First-principles data

DD-PBE0 on HSE06 geometries run on cubic Y2O3 [Ia-3], Si on Y's site next to a vacancy of O, charge +2, spin 1/2, on the Y site with 6 O at a mean 2.28 Å, about C1 symmetry, nucleus: Y with 5 O at 2.19 to 2.41 Å, 4.08 Å from the atom with the most spin (remark: hardly checked against measurements for such a metal; the orbital term is left out, and may be large; the isotropic part lacks core polarization) finished: isotropic ⁸⁹Y hyperfine coupling a = -78.2 MHz, axial ⁸⁹Y hyperfine coupling b (A∥ = a + 2b) = -5.23 MHz